Calculated properties

Calculations on a free-standing (112) film of 8 cation layers cut from tetragonal (P42/nmc) Hf0.5Zr0.5O2 (indexed on a 3.6 × 3.6 × 5.2 Å cell, Hf and Zr in alternate planes, 1×2 cell, bare) with PBEsol on r2SCAN+rVV10 geometries (remark: not checked against measurements; the film left that phase as it relaxed, and what it became depends on the search) yield a surface excess energy per unit area relative to the parent crystal, averaged over both sides of 1.416 J/m2, an E_rel (reference: bulk monoclinic P21/c) of 511.6 meV per cation and an absolute electrostatic potential energy difference between the vacuum regions on either side of the slab of 0.00 eV. Calculations on an unsupported (001) nanosheet comprising 5 cationic layers of orthorhombic Pca21-HfO2 (bulk polarization along c, pristine surfaces, named by the polarization of the unrelaxed slab) with LDA on r2SCAN+rVV10 geometries (remark: not checked against measurements; the film left that phase as it relaxed, and what it became depends on the search) yield a surface excess energy per unit area relative to the parent crystal, averaged over both sides of 1.984 J/m2, an E_rel (reference: bulk monoclinic P21/c) of 697.6 meV per cation and a vacuum level step across the film (positive-polarization side minus negative-polarization side) of -0.02 eV. With one-shot HSE06 on r2SCAN+rVV10 orbitals and geometries, we obtain for a free-standing (010) film of 2 cation layers cut from antipolar orthorhombic (Pbca) ZrO2 (indexed on a 10.1 × 5.3 × 5.1 Å cell, bare) (remark: not checked against measurements; the film left that phase as it relaxed, and what it became depends on the search) a surface excess energy per unit area relative to the parent crystal, averaged over both sides of 1.136 J/m2 and an E_rel (reference: bulk monoclinic P21/c) of 962.2 meV per cation.